Simulation summary

| Crystal | Space group | System | Method | N(E) within ~0.2 eV of EF [states/eV per atom] | Strain energy Es [meV/atom] | Uniaxial stress σ (positive in tension) [GPa] |
|---|---|---|---|---|---|---|
| Ti3NbCoAl5 | P4mm | -2% uniaxial strain along [001] | PBEsol | 0.759 | 3.103 | -2.915 |